Relaxed structures from a DFT study of these cases:
- a 2-atom Pd cluster on bare GaAs(110)
- a single Pd adatom on bare GaAs(110)
- a 3-atom Pd cluster on bare GaAs(110)
- a 4-atom Pd cluster on bare GaAs(110)
- a 5-atom Pd cluster on bare GaAs(110)
- a 6-atom Pd cluster on bare GaAs(110)

They can include metastable forms and reference structures, such as a clean host or a free molecule. Learned potentials proposed many of the starting structures, and made any amorphous part.

A slab (As30Ga30Pd5), relaxed in r2SCAN+rVV10 with the first 24 atoms held:
65
Lattice="11.9803 0 0 0 11.2952 0 0 0 27" pbc="T T F"
As 1.997 1.584 2
As 5.99 1.584 2
As 9.984 1.584 2
As 1.997 7.231 2
As 5.99 7.231 2
As 9.984 7.231 2
Ga 0 0.396 2.671
Ga 3.993 0.396 2.671
Ga 7.987 0.396 2.671
Ga 0 6.044 2.671
Ga 3.993 6.044 2.671
Ga 7.987 6.044 2.671
Ga 1.997 2.787 4.159
Ga 5.99 2.787 4.159
Ga 9.984 2.787 4.159
As 0 4.21 4.238
As 3.993 4.21 4.238
As 7.987 4.21 4.238
Ga 1.997 8.434 4.159
Ga 5.99 8.434 4.159
Ga 9.984 8.434 4.159
As 0 9.858 4.238
As 3.993 9.858 4.238
As 7.987 9.858 4.238
Ga 11.949 0.095 6.126
As 2.019 1.4 6.202
As 6.007 1.413 6.243
As 9.937 1.455 6.222
Ga 7.981 5.649 6.236
Ga 11.952 5.663 6.22
As 2.006 7.06 6.228
Ga 4.018 11.271 6.244
Ga 4.01 5.633 6.288
As 5.995 7.099 6.261
As 9.97 7.095 6.254
Ga 7.992 11.252 6.263
As 11.908 9.957 8.108
Ga 1.958 2.776 8.225
As 7.971 4.218 8.23
As 11.972 4.263 8.203
Ga 1.967 8.6 8.22
Ga 6.003 2.76 8.318
Ga 9.994 2.832 8.275
As 4.018 4.182 8.299
As 4.025 9.885 8.28
As 8.042 9.875 8.315
Ga 9.99 8.339 8.402
Ga 6.018 8.444 8.356
Pd 1.756 6.235 8.87
Ga 0.025 0.361 9.803
Ga 4.09 0.439 9.843
Ga 7.891 6.046 9.805
Ga 8.025 0.444 9.894
Pd 0.152 8.25 9.97
Ga 3.938 6.112 10.126
Pd 2.542 4.034 10.402
Ga 11.716 5.527 10.448
As 2.014 1.526 10.507
As 6.047 1.659 10.54
As 10.097 1.668 10.47
As 5.985 7.304 10.53
As 9.867 7.119 10.663
Pd 0.019 3.187 11.196
As 2.014 7.251 11.286
Pd 1.251 5.33 12.368

A slab (As30Ga30Pd5), relaxed in r2SCAN+rVV10 with the first 24 atoms held:
65
Lattice="11.9803 0 0 0 11.2952 0 0 0 27" pbc="T T F"
As 1.997 1.584 2
As 5.99 1.584 2
As 9.984 1.584 2
As 1.997 7.231 2
As 5.99 7.231 2
As 9.984 7.231 2
Ga 0 0.396 2.671
Ga 3.993 0.396 2.671
Ga 7.987 0.396 2.671
Ga 0 6.044 2.671
Ga 3.993 6.044 2.671
Ga 7.987 6.044 2.671
Ga 1.997 2.787 4.159
Ga 5.99 2.787 4.159
Ga 9.984 2.787 4.159
As 0 4.21 4.238
As 3.993 4.21 4.238
As 7.987 4.21 4.238
Ga 1.997 8.434 4.159
Ga 5.99 8.434 4.159
Ga 9.984 8.434 4.159
As 0 9.858 4.238
As 3.993 9.858 4.238
As 7.987 9.858 4.238
Ga 7.981 0.027 6.223
Ga 11.948 0.094 6.166
As 2.032 1.433 6.219
Ga 3.986 5.643 6.227
Ga 0.03 5.669 6.208
As 5.997 7.045 6.221
As 9.954 7.009 6.203
As 2.013 7.08 6.236
Ga 4.036 11.28 6.246
As 5.989 1.47 6.257
As 9.96 1.481 6.288
Ga 7.959 5.574 6.271
Ga 9.892 8.503 8.108
As 0.043 9.874 8.097
As 4.045 9.826 8.224
As 7.862 9.898 8.192
Ga 5.963 2.824 8.347
Ga 1.999 2.929 8.282
As 8.007 4.211 8.311
As 4 4.295 8.281
As 11.918 4.315 8.266
Ga 5.996 8.346 8.309
Ga 2.022 8.425 8.332
Ga 9.992 2.725 8.459
Pd 1.809 0.509 8.694
Pd 9.629 10.615 9.787
Ga 4.106 6.131 9.877
Ga 3.891 0.181 10.047
Pd 0.289 2.408 10.031
Ga 8.103 6.017 9.951
Ga 7.685 0.601 10.086
Ga 11.961 5.926 10.065
Pd 11.276 8.457 10.104
As 2.03 7.211 10.546
As 6.104 7.296 10.525
Ga 11.881 11.174 10.459
As 5.697 1.735 10.559
As 9.876 1.679 10.76
Pd 1.898 9.721 10.9
As 10.02 6.709 11.245
As 1.93 0.93 11.391

A slab (As30Ga30Pd5), relaxed in r2SCAN+rVV10 with the first 24 atoms held:
65
Lattice="11.9803 0 0 0 11.2952 0 0 0 27" pbc="T T F"
As 1.997 1.584 2
As 5.99 1.584 2
As 9.984 1.584 2
As 1.997 7.231 2
As 5.99 7.231 2
As 9.984 7.231 2
Ga 0 0.396 2.671
Ga 3.993 0.396 2.671
Ga 7.987 0.396 2.671
Ga 0 6.044 2.671
Ga 3.993 6.044 2.671
Ga 7.987 6.044 2.671
Ga 1.997 2.787 4.159
Ga 5.99 2.787 4.159
Ga 9.984 2.787 4.159
As 0 4.21 4.238
As 3.993 4.21 4.238
As 7.987 4.21 4.238
Ga 1.997 8.434 4.159
Ga 5.99 8.434 4.159
Ga 9.984 8.434 4.159
As 0 9.858 4.238
As 3.993 9.858 4.238
As 7.987 9.858 4.238
Ga 4.001 5.756 6.137
As 2.026 1.352 6.178
As 6.001 1.38 6.239
As 9.95 1.373 6.167
Ga 11.973 5.751 6.178
Ga 7.978 11.228 6.249
Ga 7.963 5.617 6.28
As 1.987 7.143 6.286
As 6.022 7.134 6.266
As 9.95 7.104 6.268
Ga 4.03 11.237 6.253
Ga 11.965 11.268 6.258
Ga 2.079 2.951 7.98
As 11.915 4.168 8.032
As 4.196 4.369 8.108
Ga 9.898 2.742 8.164
As 7.858 4.221 8.311
As 4.004 9.828 8.261
As 8.056 9.867 8.291
As 11.979 9.972 8.327
Ga 5.948 2.616 8.373
Ga 6.039 8.446 8.435
Ga 10.058 8.393 8.395
Ga 1.963 8.484 8.404
Pd 5.811 5.843 9.356
Pd 2.598 5.355 9.739
Ga 7.992 0.452 9.85
Pd 3.66 2.645 9.855
Ga 3.958 0.169 10.034
Ga 0.088 0.512 9.994
Pd 0.891 3.052 10.15
Pd 9.998 4.513 10.097
Ga 0.185 5.675 10.149
Ga 8.078 6.068 10.223
As 9.985 1.735 10.447
As 10.202 7.196 10.597
As 5.949 1.455 10.657
Ga 4.107 7.011 10.714
As 1.775 7.596 10.742
As 6.344 7.819 10.917
As 2.066 1.127 11.284

A slab (As30Ga30Pd5), relaxed in PBEsol with the first 24 atoms held:
65
Lattice="11.9803 0 0 0 11.2952 0 0 0 27" pbc="T T F"
As 1.997 1.584 2
As 5.99 1.584 2
As 9.984 1.584 2
As 1.997 7.231 2
As 5.99 7.231 2
As 9.984 7.231 2
Ga 0 0.396 2.671
Ga 3.993 0.396 2.671
Ga 7.987 0.396 2.671
Ga 0 6.044 2.671
Ga 3.993 6.044 2.671
Ga 7.987 6.044 2.671
Ga 1.997 2.787 4.159
Ga 5.99 2.787 4.159
Ga 9.984 2.787 4.159
As 0 4.21 4.238
As 3.993 4.21 4.238
As 7.987 4.21 4.238
Ga 1.997 8.434 4.159
Ga 5.99 8.434 4.159
Ga 9.984 8.434 4.159
As 0 9.858 4.238
As 3.993 9.858 4.238
As 7.987 9.858 4.238
As 5.989 1.343 6.181
As 1.994 1.408 6.244
As 10 1.384 6.185
Ga 0.007 5.689 6.233
Ga 7.983 5.708 6.184
Ga 3.977 11.259 6.241
Ga 4.002 5.669 6.276
As 2.003 7.125 6.265
As 5.982 7.138 6.279
As 9.989 7.115 6.256
Ga 0.013 11.247 6.266
Ga 8.011 11.245 6.261
Ga 9.959 2.841 8.138
As 7.922 4.251 8.107
Ga 5.973 2.754 8.154
As 0.056 4.211 8.204
Ga 2.012 2.746 8.316
As 3.958 4.215 8.279
As 3.979 9.908 8.308
As 8.093 9.913 8.35
As 11.931 9.881 8.328
Ga 1.981 8.454 8.373
Ga 6.037 8.609 8.425
Ga 10.002 8.279 8.453
Pd 6.353 6.247 8.809
Ga 0.04 0.519 9.823
Ga 3.9 0.493 9.835
Ga 8.018 0.585 9.804
Ga 0.178 6.019 9.931
Ga 4.049 6.094 10.147
Pd 10.339 4.354 10.227
Pd 5.491 4.067 10.316
Ga 8.137 5.515 10.431
As 5.97 1.614 10.525
As 9.994 1.815 10.486
As 1.978 1.73 10.579
As 10.056 7.076 10.634
As 2.037 7.341 10.563
As 5.916 7.435 11.03
Pd 7.955 3.161 11.217
Pd 6.572 5.52 12.233

A slab (As30Ga30Pd5), relaxed in rev-vdW-DF2 with the first 24 atoms held:
65
Lattice="11.9803 0 0 0 11.2952 0 0 0 27" pbc="T T F"
As 1.997 1.584 2
As 5.99 1.584 2
As 9.984 1.584 2
As 1.997 7.231 2
As 5.99 7.231 2
As 9.984 7.231 2
Ga 0 0.396 2.671
Ga 3.993 0.396 2.671
Ga 7.987 0.396 2.671
Ga 0 6.044 2.671
Ga 3.993 6.044 2.671
Ga 7.987 6.044 2.671
Ga 1.997 2.787 4.159
Ga 5.99 2.787 4.159
Ga 9.984 2.787 4.159
As 0 4.21 4.238
As 3.993 4.21 4.238
As 7.987 4.21 4.238
Ga 1.997 8.434 4.159
Ga 5.99 8.434 4.159
Ga 9.984 8.434 4.159
As 0 9.858 4.238
As 3.993 9.858 4.238
As 7.987 9.858 4.238
As 5.988 1.37 6.232
As 9.996 1.422 6.242
Ga 7.98 5.677 6.232
As 1.989 1.426 6.287
Ga 4 5.643 6.327
Ga 0.006 5.668 6.276
As 2.003 7.122 6.306
As 5.98 7.131 6.309
As 9.985 7.108 6.291
Ga 0.002 11.251 6.3
Ga 3.977 11.265 6.271
Ga 8.012 11.26 6.278
As 7.901 4.271 8.214
Ga 5.955 2.754 8.27
Ga 9.938 2.846 8.27
As 0.043 4.222 8.301
Ga 2.01 2.742 8.407
As 3.956 4.236 8.395
Ga 1.978 8.446 8.445
As 3.97 9.925 8.366
As 8.095 9.896 8.364
As 11.924 9.888 8.385
Ga 10.003 8.259 8.519
Ga 6.027 8.608 8.454
Pd 6.328 6.261 8.974
Ga 7.999 0.484 9.935
Ga 0.025 0.486 9.973
Ga 3.896 0.457 9.997
Ga 0.168 6.017 10.072
Ga 4.042 6.155 10.364
Pd 5.432 4.098 10.525
Pd 10.347 4.334 10.457
As 9.945 1.778 10.625
Ga 8.137 5.549 10.581
As 5.982 1.609 10.652
As 1.966 1.739 10.716
As 2 7.405 10.701
As 10.044 7.136 10.766
As 5.917 7.554 11.175
Pd 7.924 3.225 11.456
Pd 6.553 5.624 12.415

A slab (As30Ga30Pd5), relaxed in PBEsol with the first 24 atoms held:
65
Lattice="11.9803 0 0 0 11.2952 0 0 0 27" pbc="T T F"
As 1.997 1.584 2
As 5.99 1.584 2
As 9.984 1.584 2
As 1.997 7.231 2
As 5.99 7.231 2
As 9.984 7.231 2
Ga 0 0.396 2.671
Ga 3.993 0.396 2.671
Ga 7.987 0.396 2.671
Ga 0 6.044 2.671
Ga 3.993 6.044 2.671
Ga 7.987 6.044 2.671
Ga 1.997 2.787 4.159
Ga 5.99 2.787 4.159
Ga 9.984 2.787 4.159
As 0 4.21 4.238
As 3.993 4.21 4.238
As 7.987 4.21 4.238
Ga 1.997 8.434 4.159
Ga 5.99 8.434 4.159
Ga 9.984 8.434 4.159
As 0 9.858 4.238
As 3.993 9.858 4.238
As 7.987 9.858 4.238
Ga 11.945 0.103 6.122
As 2.025 1.393 6.195
As 6.009 1.422 6.249
As 9.933 1.465 6.23
Ga 7.978 5.654 6.236
Ga 11.953 5.67 6.223
As 2.009 7.064 6.24
Ga 4.026 11.268 6.248
Ga 4.008 5.634 6.295
As 5.994 7.109 6.268
As 9.966 7.1 6.253
Ga 7.992 11.256 6.266
As 11.905 9.956 8.109
Ga 1.955 2.747 8.222
As 7.973 4.226 8.234
As 0.006 4.261 8.21
Ga 1.973 8.605 8.237
Ga 6.005 2.759 8.332
Ga 9.996 2.831 8.294
As 4.008 4.175 8.308
As 4.029 9.9 8.298
As 8.047 9.89 8.328
Ga 9.979 8.336 8.403
Ga 6.022 8.452 8.369
Pd 1.725 6.225 8.842
Ga 0.038 0.368 9.805
Ga 4.098 0.482 9.842
Ga 7.886 6.078 9.788
Ga 8.033 0.473 9.904
Pd 0.124 8.243 9.957
Ga 3.928 6.124 10.097
Pd 2.51 4.056 10.368
Ga 11.697 5.531 10.436
As 2.016 1.568 10.538
As 10.12 1.688 10.499
As 5.972 7.319 10.548
As 6.059 1.692 10.569
As 9.87 7.143 10.683
Pd 0.032 3.177 11.155
As 1.982 7.246 11.252
Pd 1.24 5.322 12.338

A slab (As30Ga30Pd5), relaxed in rev-vdW-DF2 with the first 24 atoms held:
65
Lattice="11.9803 0 0 0 11.2952 0 0 0 27" pbc="T T F"
As 1.997 1.584 2
As 5.99 1.584 2
As 9.984 1.584 2
As 1.997 7.231 2
As 5.99 7.231 2
As 9.984 7.231 2
Ga 0 0.396 2.671
Ga 3.993 0.396 2.671
Ga 7.987 0.396 2.671
Ga 0 6.044 2.671
Ga 3.993 6.044 2.671
Ga 7.987 6.044 2.671
Ga 1.997 2.787 4.159
Ga 5.99 2.787 4.159
Ga 9.984 2.787 4.159
As 0 4.21 4.238
As 3.993 4.21 4.238
As 7.987 4.21 4.238
Ga 1.997 8.434 4.159
Ga 5.99 8.434 4.159
Ga 9.984 8.434 4.159
As 0 9.858 4.238
As 3.993 9.858 4.238
As 7.987 9.858 4.238
Ga 11.937 0.161 6.131
As 2.039 1.415 6.231
As 6.013 1.449 6.3
As 9.915 1.503 6.278
Ga 4.003 5.593 6.348
Ga 7.972 5.607 6.298
Ga 11.96 5.644 6.271
As 2.018 7.053 6.285
As 5.989 7.09 6.306
As 9.956 7.067 6.262
Ga 4.038 11.268 6.279
Ga 7.986 11.25 6.306
As 11.896 9.885 8.028
Ga 1.96 2.709 8.323
As 0.041 4.279 8.312
Ga 1.992 8.61 8.276
Ga 6.016 2.757 8.445
Ga 10.036 2.8 8.422
As 4 4.172 8.422
As 7.998 4.234 8.37
Ga 10.002 8.314 8.414
Ga 6.022 8.434 8.432
As 4.046 9.922 8.356
As 8.052 9.886 8.389
Pd 1.567 6.331 9.129
Ga 4.099 0.45 10.018
Ga 7.866 6.094 9.988
Ga 0.04 0.008 10.07
Ga 8.038 0.43 10.059
Pd 0.274 8.632 10.238
Ga 3.866 6.14 10.269
Pd 2.493 4.067 10.537
As 1.955 1.5 10.607
As 10.193 1.575 10.612
As 6.067 1.694 10.721
Ga 11.615 5.421 10.65
As 9.945 7.225 10.709
As 5.925 7.377 10.685
Pd 0.039 3.114 11.43
As 1.964 7.372 11.504
Pd 1.232 5.378 12.53

A slab (As30Ga30Pd6), relaxed in r2SCAN+rVV10 with the first 24 atoms held:
66
Lattice="11.9803 0 0 0 11.2952 0 0 0 27" pbc="T T F"
As 1.997 1.584 2
As 5.99 1.584 2
As 9.984 1.584 2
As 1.997 7.231 2
As 5.99 7.231 2
As 9.984 7.231 2
Ga 0 0.396 2.671
Ga 3.993 0.396 2.671
Ga 7.987 0.396 2.671
Ga 0 6.044 2.671
Ga 3.993 6.044 2.671
Ga 7.987 6.044 2.671
Ga 1.997 2.787 4.159
Ga 5.99 2.787 4.159
Ga 9.984 2.787 4.159
As 0 4.21 4.238
As 3.993 4.21 4.238
As 7.987 4.21 4.238
Ga 1.997 8.434 4.159
Ga 5.99 8.434 4.159
Ga 9.984 8.434 4.159
As 0 9.858 4.238
As 3.993 9.858 4.238
As 7.987 9.858 4.238
As 1.986 7.027 6.147
As 5.989 1.393 6.233
As 9.968 1.364 6.185
Ga 4.061 5.717 6.156
Ga 11.93 5.681 6.174
As 2.013 1.389 6.254
Ga 7.992 5.65 6.261
As 6.032 7.132 6.252
As 9.965 7.12 6.269
Ga 4.005 11.246 6.275
Ga 7.969 11.227 6.282
Ga 0.001 11.258 6.29
Ga 10.026 2.806 8.131
Ga 2.087 3.016 8.077
As 0.018 4.284 8.112
As 4.078 4.388 8.143
Ga 1.912 8.235 8.223
Ga 5.919 2.768 8.273
As 7.935 4.195 8.266
As 3.946 9.783 8.254
As 7.987 9.823 8.334
As 11.902 9.887 8.34
Ga 5.958 8.378 8.42
Ga 9.979 8.306 8.472
Ga 7.899 0.412 9.879
Ga 7.848 5.996 10.025
Pd 1.854 10.038 10.013
Ga 3.937 0.063 10.221
Ga 11.96 5.618 10.222
Ga 3.96 5.816 10.169
Ga 0.053 0.377 10.318
Pd 9.733 4.38 10.257
As 9.866 1.771 10.413
As 5.839 1.583 10.48
As 1.922 7.283 10.492
As 2.329 2.778 10.577
As 9.964 7.088 10.629
As 5.902 7.227 10.609
Pd 11.969 2.798 11.179
Pd 4.481 3.545 11.274
Pd 1.978 4.915 11.467
Pd 2.103 0.8 11.77

A slab (As30Ga30Pd6), relaxed in r2SCAN+rVV10 with the first 24 atoms held:
66
Lattice="11.9803 0 0 0 11.2952 0 0 0 27" pbc="T T F"
As 1.997 1.584 2
As 5.99 1.584 2
As 9.984 1.584 2
As 1.997 7.231 2
As 5.99 7.231 2
As 9.984 7.231 2
Ga 0 0.396 2.671
Ga 3.993 0.396 2.671
Ga 7.987 0.396 2.671
Ga 0 6.044 2.671
Ga 3.993 6.044 2.671
Ga 7.987 6.044 2.671
Ga 1.997 2.787 4.159
Ga 5.99 2.787 4.159
Ga 9.984 2.787 4.159
As 0 4.21 4.238
As 3.993 4.21 4.238
As 7.987 4.21 4.238
Ga 1.997 8.434 4.159
Ga 5.99 8.434 4.159
Ga 9.984 8.434 4.159
As 0 9.858 4.238
As 3.993 9.858 4.238
As 7.987 9.858 4.238
Ga 7.98 0.031 6.228
Ga 11.965 0.025 6.211
As 1.997 1.443 6.235
Ga 4.013 5.612 6.243
Ga 11.97 5.689 6.166
As 2.022 7.031 6.199
As 6.002 7.048 6.239
As 9.954 7.061 6.196
Ga 4.004 0.007 6.277
As 5.988 1.473 6.269
As 9.975 1.453 6.26
Ga 7.985 5.591 6.269
As 11.843 4.339 8.219
Ga 2.012 8.428 8.207
Ga 10.037 8.488 8.177
As 7.952 9.846 8.189
As 0.065 9.916 8.172
Ga 1.917 2.973 8.255
As 3.986 4.249 8.296
As 8.025 4.234 8.335
Ga 5.988 8.394 8.305
As 4.039 9.857 8.28
Ga 9.937 2.639 8.444
Ga 5.991 2.818 8.369
Pd 1.834 0.581 8.845
Ga 4.07 6.109 9.844
Ga 11.977 6.149 9.81
Ga 7.805 0.358 9.872
Ga 7.991 6.153 9.852
Pd 0.075 2.452 9.956
Ga 3.972 0.46 10.175
Pd 9.692 10.078 10.252
Pd 2.614 9.698 10.421
As 2.012 7.226 10.522
As 6.015 7.339 10.546
As 10.03 7.418 10.474
Ga 11.912 11.209 10.506
As 5.977 1.698 10.559
As 9.821 1.436 10.731
As 2.092 1.708 11.261
Pd 0.064 8.849 11.276
Pd 1.447 11.046 12.393

A slab (As30Ga30Pd6), relaxed in r2SCAN+rVV10 with the first 24 atoms held:
66
Lattice="11.9803 0 0 0 11.2952 0 0 0 27" pbc="T T F"
As 1.997 1.584 2
As 5.99 1.584 2
As 9.984 1.584 2
As 1.997 7.231 2
As 5.99 7.231 2
As 9.984 7.231 2
Ga 0 0.396 2.671
Ga 3.993 0.396 2.671
Ga 7.987 0.396 2.671
Ga 0 6.044 2.671
Ga 3.993 6.044 2.671
Ga 7.987 6.044 2.671
Ga 1.997 2.787 4.159
Ga 5.99 2.787 4.159
Ga 9.984 2.787 4.159
As 0 4.21 4.238
As 3.993 4.21 4.238
As 7.987 4.21 4.238
Ga 1.997 8.434 4.159
Ga 5.99 8.434 4.159
Ga 9.984 8.434 4.159
As 0 9.858 4.238
As 3.993 9.858 4.238
As 7.987 9.858 4.238
Ga 7.943 5.794 6.093
As 2.04 1.343 6.185
As 9.965 1.337 6.159
Ga 0.019 5.759 6.164
As 5.997 1.387 6.259
Ga 3.993 5.643 6.272
As 5.941 7.15 6.26
As 9.985 7.13 6.261
As 2.046 7.157 6.277
Ga 0.018 11.244 6.294
Ga 4.022 11.214 6.268
Ga 7.968 11.225 6.281
Ga 9.835 2.991 7.889
As 0.05 4.087 7.974
As 7.855 4.437 8.093
Ga 2.076 2.725 8.187
As 4.088 4.197 8.289
As 8.011 9.822 8.333
As 4.011 9.856 8.342
Ga 6.02 2.684 8.359
Ga 6.017 8.376 8.435
Ga 10.062 8.483 8.407
Ga 1.945 8.558 8.513
As 11.948 10.077 8.473
Pd 1.072 6.273 8.66
Pd 10.266 6.204 9.164
Ga 4.003 0.48 9.839
Pd 8.171 2.625 9.781
Ga 11.79 0.774 10.041
Ga 7.979 0.177 10.107
Pd 10.937 3.247 10.081
Ga 4.168 5.95 10.107
Ga 8.017 5.771 10.185
Pd 2.237 4.326 10.294
As 2.031 1.741 10.5
As 6.127 7.231 10.609
As 5.996 1.494 10.714
As 2.13 7.105 10.818
Ga 0.148 5.459 10.935
As 9.781 1.346 11.381
As 10.059 6.519 11.662
Pd 9.196 4.282 11.78

A slab (As30Ga30Pd6), relaxed in r2SCAN+rVV10 with the first 24 atoms held:
66
Lattice="11.9803 0 0 0 11.2952 0 0 0 27" pbc="T T F"
As 1.997 1.584 2
As 5.99 1.584 2
As 9.984 1.584 2
As 1.997 7.231 2
As 5.99 7.231 2
As 9.984 7.231 2
Ga 0 0.396 2.671
Ga 3.993 0.396 2.671
Ga 7.987 0.396 2.671
Ga 0 6.044 2.671
Ga 3.993 6.044 2.671
Ga 7.987 6.044 2.671
Ga 1.997 2.787 4.159
Ga 5.99 2.787 4.159
Ga 9.984 2.787 4.159
As 0 4.21 4.238
As 3.993 4.21 4.238
As 7.987 4.21 4.238
Ga 1.997 8.434 4.159
Ga 5.99 8.434 4.159
Ga 9.984 8.434 4.159
As 0 9.858 4.238
As 3.993 9.858 4.238
As 7.987 9.858 4.238
As 2.012 1.367 6.189
As 6.026 1.393 6.234
As 9.98 1.401 6.217
Ga 3.987 5.691 6.208
Ga 8.003 5.692 6.207
Ga 11.951 5.664 6.219
As 1.968 7.093 6.241
As 5.99 7.094 6.245
Ga 11.966 11.28 6.229
As 9.99 7.127 6.252
Ga 7.998 11.227 6.271
Ga 4.029 11.254 6.258
As 4.01 4.143 8.095
Ga 1.942 2.752 8.186
Ga 9.976 2.814 8.247
As 0.003 4.231 8.186
As 8.053 4.283 8.19
Ga 6.103 2.795 8.251
Ga 1.905 8.486 8.281
As 7.936 9.776 8.303
As 3.97 9.857 8.301
As 11.922 9.962 8.296
Ga 5.923 8.306 8.419
Ga 10.002 8.405 8.396
Ga 4.176 6.173 9.601
Ga 3.917 0.455 9.821
Ga 7.945 0.35 9.851
Ga 11.952 0.516 9.909
Ga 0.219 5.886 9.979
Pd 2.39 4.334 10.186
Ga 8.271 5.843 10.151
Pd 5.336 4.013 10.349
As 5.961 1.543 10.548
As 1.98 1.744 10.504
As 9.863 1.674 10.476
As 10.244 7.204 10.525
As 2.409 7.631 10.556
Pd 8.01 3.382 10.749
As 6.283 7.385 10.8
Pd 1.476 6.051 12.034
Pd 4.234 6.21 11.974
Pd 6.804 5.456 12.101

A slab (As30Ga30Pd6), relaxed in r2SCAN+rVV10 with the first 24 atoms held:
66
Lattice="11.9803 0 0 0 11.2952 0 0 0 27" pbc="T T F"
As 1.997 1.584 2
As 5.99 1.584 2
As 9.984 1.584 2
As 1.997 7.231 2
As 5.99 7.231 2
As 9.984 7.231 2
Ga 0 0.396 2.671
Ga 3.993 0.396 2.671
Ga 7.987 0.396 2.671
Ga 0 6.044 2.671
Ga 3.993 6.044 2.671
Ga 7.987 6.044 2.671
Ga 1.997 2.787 4.159
Ga 5.99 2.787 4.159
Ga 9.984 2.787 4.159
As 0 4.21 4.238
As 3.993 4.21 4.238
As 7.987 4.21 4.238
Ga 1.997 8.434 4.159
Ga 5.99 8.434 4.159
Ga 9.984 8.434 4.159
As 0 9.858 4.238
As 3.993 9.858 4.238
As 7.987 9.858 4.238
As 5.976 1.392 6.234
As 9.939 1.36 6.155
Ga 4.071 5.707 6.171
Ga 7.997 5.66 6.248
Ga 11.972 5.678 6.168
As 2.011 7.033 6.173
As 9.977 7.082 6.214
Ga 11.971 0.013 6.259
As 2.002 1.428 6.28
As 6.028 7.141 6.257
Ga 7.949 11.233 6.262
Ga 3.958 11.262 6.294
Ga 10.066 2.753 8.12
As 0.04 4.219 8.051
As 4.095 4.279 8.097
Ga 1.85 8.343 8.217
Ga 5.99 2.756 8.282
Ga 2.08 2.91 8.275
As 7.989 4.194 8.26
Ga 9.972 8.335 8.335
As 3.894 9.828 8.31
As 7.976 9.832 8.3
As 11.898 9.879 8.293
Ga 5.926 8.448 8.38
Ga 7.84 0.402 9.838
Ga 7.879 6.032 10.003
Ga 4.107 5.6 10.12
Ga 11.779 5.276 10.241
Pd 2.291 10.019 10.242
Ga 3.824 0.572 10.268
As 9.881 1.652 10.342
Pd 9.526 4.183 10.369
Ga 0.403 0.296 10.53
As 5.951 1.715 10.523
As 10.039 7.091 10.512
As 5.952 7.277 10.54
As 1.418 7.36 10.532
Pd 11.659 9.159 10.729
As 2.369 2.573 10.756
Pd 11.956 2.684 11.043
Pd 2.022 4.942 11.222
Pd 3.614 7.668 11.266

A slab (As30Ga30Pd6), relaxed in r2SCAN+rVV10 with the first 24 atoms held:
66
Lattice="11.9803 0 0 0 11.2952 0 0 0 27" pbc="T T F"
As 1.997 1.584 2
As 5.99 1.584 2
As 9.984 1.584 2
As 1.997 7.231 2
As 5.99 7.231 2
As 9.984 7.231 2
Ga 0 0.396 2.671
Ga 3.993 0.396 2.671
Ga 7.987 0.396 2.671
Ga 0 6.044 2.671
Ga 3.993 6.044 2.671
Ga 7.987 6.044 2.671
Ga 1.997 2.787 4.159
Ga 5.99 2.787 4.159
Ga 9.984 2.787 4.159
As 0 4.21 4.238
As 3.993 4.21 4.238
As 7.987 4.21 4.238
Ga 1.997 8.434 4.159
Ga 5.99 8.434 4.159
Ga 9.984 8.434 4.159
As 0 9.858 4.238
As 3.993 9.858 4.238
As 7.987 9.858 4.238
As 2.004 6.904 6.101
Ga 4.02 0.11 6.17
Ga 11.979 0.109 6.167
As 6.001 7.02 6.223
As 9.962 7.004 6.214
Ga 7.985 0.021 6.251
As 2.003 1.499 6.261
As 6.017 1.514 6.272
As 9.954 1.483 6.259
Ga 4.038 5.555 6.286
Ga 7.967 5.556 6.3
Ga 11.932 5.553 6.272
Ga 2.093 8.636 7.71
As 0.048 9.939 8.058
As 4.108 9.951 8.085
Ga 10.099 8.428 8.184
As 7.986 9.821 8.214
As 11.954 4.162 8.301
Ga 5.975 8.386 8.253
Ga 9.942 2.721 8.431
Ga 5.933 2.797 8.436
As 3.916 4.228 8.364
As 7.959 4.264 8.42
Ga 1.981 2.668 8.484
Ga 11.885 6.051 9.802
Pd 1.97 10.203 9.78
Ga 7.901 6.254 9.936
Ga 7.845 0.321 9.961
Ga 3.907 5.992 10.074
As 1.813 7.609 10.095
Pd 9.779 10.079 10.196
Ga 4.135 11.214 10.353
Ga 11.93 0.075 10.526
As 5.822 7.395 10.516
As 2.035 1.454 10.628
As 5.915 1.545 10.586
As 9.899 1.5 10.61
As 9.945 7.478 10.588
Pd 3.826 8.821 11.205
Pd 0.097 8.922 11.332
Pd 2.414 6.428 12.004
Pd 11.618 6.365 12.127
